Computed values

* Hg2W3O8 [No. 186]: Boltzmann equation in r²SCAN+U relative coherence contribution to the lattice thermal conductivity at room temperature (r2SCAN+U) 14.57 %, κ_L,max/κ_L,min at room temperature from the r²SCAN+U phonon BTE 1.29, smallest principal value of the lattice thermal conductivity tensor at room temperature from the Boltzmann transport equation with r²SCAN+U 1.77 W m⁻¹ K⁻¹, mean relative phonon linewidth at room temperature (r2SCAN+U) 2.3 %, Tr(κ_ph)/3 at room temperature from the phonon Boltzmann equation at the r2SCAN+U level 2.11 W m⁻¹ K⁻¹
* AgCrO4 [No. 2]: Boltzmann equation in r²SCAN+U relative coherence contribution to the lattice thermal conductivity at room temperature (r2SCAN+U) 11 %, mean relative phonon linewidth at room temperature (r2SCAN+U) 3.2 %
* AlMoO4 [Cmmm]: Boltzmann equation in r²SCAN+U relative coherence contribution to the lattice thermal conductivity at room temperature (r2SCAN+U) 1.93 %, mean relative phonon linewidth at room temperature (r2SCAN+U) 1.6 %
* sigma-nickel diphosphate: Boltzmann equation in r²SCAN+U relative coherence contribution to the lattice thermal conductivity at room temperature (r2SCAN+U) 12.92 %, mean relative phonon linewidth at room temperature (r2SCAN+U) 3.2 %
* AuCrO4 [No. 2]: Boltzmann equation in r²SCAN+U relative coherence contribution to the lattice thermal conductivity at room temperature (r2SCAN+U) 1.78 %, mean relative phonon linewidth at room temperature (r2SCAN+U) 1.5 %
* Fe2Ga2Sb2O9 [No. 55]: Boltzmann equation in r²SCAN+U relative coherence contribution to the lattice thermal conductivity at room temperature (r2SCAN+U) 12.4 %, mean relative phonon linewidth at room temperature (r2SCAN+U) 4.0 %
* PdVO3 [No. 2]: Boltzmann equation in r²SCAN+U relative coherence contribution to the lattice thermal conductivity at room temperature (r2SCAN+U) 2.96 %, mean relative phonon linewidth at room temperature (r2SCAN+U) 2.2 %
* Mg2Ti3O8 [No. 186]: Boltzmann equation in r²SCAN+U relative coherence contribution to the lattice thermal conductivity at room temperature (r2SCAN+U) 18.86 %, mean relative phonon linewidth at room temperature (r2SCAN+U) 5.1 %, Tr(κ_ph)/3 at room temperature from the phonon Boltzmann equation at the r2SCAN+U level 5.00 W m⁻¹ K⁻¹